Calculated properties

According to PBE+D3, nitratine (NaNO3) (R-3c) (-3% biaxial strain in the (0001) plane, other dimensions held) has a lowest optical phonon at the zone centre (negative if imaginary) of 38.00 cm⁻¹.
According to PBEsol, Hf2ZrSiO8 (Pmm2) has a calculated smallest direct gap of 1.823 eV.
At the SevenNet-l3i5 (machine-learned potential) level, TiMoGe2 (P-6m2) (+0.8% biaxial strain in the (0001) plane) shows a volume of 16.4 Å³ per atom.
According to PBEsol, PtGe (P6_3/mmc) has a density of states within about 0.2 eV of the Fermi level of 0.464 states/eV per atom and a mean Fermi velocity of 7.702 10⁵ m/s.
According to PBE, Na4SbNbAs4 (I222) (remark: doubtful; without LO-TO splitting) has a highest zone-center phonon frequency of 283 cm⁻¹.
According to PBE, Be2C (Fm-3m) (-2.25% uniaxial strain along [111], other dimensions held) has a hole mass (harmonic mean over directions) of 0.297 m_e.
According to PET-MAD-S 1.6 (machine-learned potential), SnGe7Si4 (P3m1) has a shear modulus (Hill average) of 41.39 GPa, a Young's modulus (Hill average) of 103.3 GPa, an elastic constant C11 of 126.0 GPa, an elastic constant C12 of 45.14 GPa, an elastic constant C13 of 29.37 GPa and an elastic constant C33 of 156.7 GPa.
According to PBEsol, HfTiZr2S8 (C222) (remark: doubtful: it includes the strain energy of another functional's geometry) has a formation energy of -1.40 eV per atom.